DFT results

formula; symmetry; case; functional; remark; result
trigonal Sn3Ge8Si; #156; As_Si defect, 1 out of 4; DFT-r2SCAN; doubtful: the moment doesn't fit the electron count, so bands are partly filled on this k-mesh; "total spin magnetic moment of the cell 0.777 Bohr magnetons; largest atomic spin magnetic moment 0.070 Bohr magnetons"
scandium oxide bromide; -; isolated sheet; DFT-HSE06; -; IP 8.09 eV
tetragonal Cu3Pt4; #139; -; DFT-PBEsol; -; softest optical mode frequency at q = 0 (negative if unstable) 54.13 cm-1
Cs3LaI6; P42/m; Rb substituting for Cs (next to 2 Cs and 8 I), 1 in 12; DFT-HSE06; -; ΔE_sub 0.18 eV
AlNbO4; I41md; (110) surface, 9.1 Å film; DFT (LDA); -; IP 8.04 eV
β-plumbic oxide; -; Au_Pb defect, 1 out of 8; vdW-DF2; -; computed energy of the lowest unoccupied state relative to the highest occupied state 0.000 eV
tetragonal Sc2Sb (101); #129; 14.7 Å thick; DFT-HSE06; -; computed bandgap 0.00 eV
tetragonal ordered Ga0.2Al0.8As0.8Sb0.2 (100); #119; 8.2 Å thick; DFT-r2SCAN; -; electron affinity χ 4.09 eV
tetragonal Cu2K2Si3C; #107; -; DFT-PBEsol; doubtful: the cell and its end members may not have kept one structure; mixing enthalpy with respect to P4/mmm KCuC2 and P4/mmm KCuSi2 136.0 meV per atom
rhombohedral HgMnRb2Cl6 (10-10); #148; 8.4 Å thick; DFT-PBEsol; not the ground state; surface formation energy 0.11 J m-2
orthorhombic Bi4S3OTe2; #21; -; rMS-RPBEl; doubtful: it includes the strain energy of another functional's geometry; formation energy from the elements -0.10 eV/atom
cubic Ta2LaKO6; #225; -; DFT (LDA); -; average DOS within approximately ±0.4 eV of the Fermi level 0.305 states/eV per atom
monoclinic ordered MoS1.5Te0.5; #10; neutral S_i defect, 24-atom host supercell, chemical potentials taken from the elemental phases; rVV10; doubtful: the cell, or its vacuum, may be too small for this result; E_form 1.13 eV
monoclinic AlCu2Ni; #8; neutral V_Cu defect (next to 3 Al and 9 Cu), 36 atoms/cell; DFT-r2SCAN; -; average DOS within approximately ±0.4 eV of the Fermi level 0.504 states/eV per atom
orthorhombic Ir2Si (001); #62; 3.8 Å thick; DFT-HSE06; doubtful: it includes the strain energy of another functional's geometry; surface formation energy 2.48 J m-2
monoclinic Ge3Se4 (110); #12; 14.3 Å thick; PBEsol+D3; -; computed bandgap 0.00 eV